YSc2N3 in C2/c, C substituting for N (site 2 of 2), 5.56% C by DFT-r2SCAN -> calculated energy gap between occupied and unoccupied states 0.000 eV
NbP in I4$_{1}$md, #109, neutral native Nb interstitial (Nb$_{i}$), 36-atom cell by AM05 -> calculated energy gap between occupied and unoccupied states 0.000 eV
GaAs in I-4m2, Si substituting for Ga, under -2% of biaxial strain in the (001) plane, 6.25% Si by DFT-PBEsol -> calculated energy gap between occupied and unoccupied states 0.000 eV
ordered Ge$_{0.4375}$Si$_{0.5625}$ in Pm, #6, Al atom occupying a Si lattice site (Al$_{Si}$) (site 5 of 9), 1 in 18 by GFN1-xTB (tight binding) -> calculated energy gap between occupied and unoccupied states 0.000 eV
β-InSe in P6$_{3}$/mmc, #194, neutral vacant Se site (Va$_{Se}$), under +1.5% of biaxial strain in the (0001) plane, 32-atom cell by vdW-DF-C09 -> calculated energy gap between occupied and unoccupied states 0.290 eV
β-Ge$_{3}$N$_{4}$ in P6$_{3}$/m, #176, C atom occupying a N lattice site (C$_{N}$) (site 2 of 2), 1 in 16 by HSE06@PBE -> calculated energy gap between occupied and unoccupied states 2.045 eV, net spin magnetisation per cell 1 μ_B, maximum local spin moment 0.245 μ_B
TiSiO$_{4}$ in P2, #3, Sb atom occupying a Ti lattice site (Sb$_{Ti}$) (site 2 of 2), 1 in 6 by r2SCAN0 -> calculated energy gap between occupied and unoccupied states 3.009 eV, net spin magnetisation per cell 1 μ_B, maximum local spin moment 0.172 μ_B
Rb2PtCl4 in P4/mmm, Bi substituting for Pt, 1 in 4 by DFT-PBEsol -> calculated energy gap between occupied and unoccupied states 0.714 eV
ordered HgS$_{0.5}$Se$_{0.5}$ in P3m1, #156, Br atom occupying a Se lattice site (Br$_{Se}$), 1 in 9 by DFT-PBEsol -> calculated energy gap between occupied and unoccupied states 0.000 eV
ordered Sn$_{0.2}$Si$_{0.3}$Ge$_{0.5}$ in Cm, #8, Bi atom occupying a Si lattice site (Bi$_{Si}$) (site 1 of 2), 1 in 9 by rev-vdW-DF2 -> calculated energy gap between occupied and unoccupied states 0.000 eV
ordered Sn$_{0.5}$Ge$_{1.5}$SiN$_{4}$ in Pm, #6, C atom occupying a N lattice site (C$_{N}$) (site 1 of 8), 6.25% C by DFT-PBE -> calculated energy gap between occupied and unoccupied states 0.456 eV
ordered InP$_{0.8}$As$_{0.2}$ in R3m, #160, S atom occupying a P lattice site (S$_{P}$) (site 1 of 4), 25% S by DFT-PBE -> calculated energy gap between occupied and unoccupied states 0.000 eV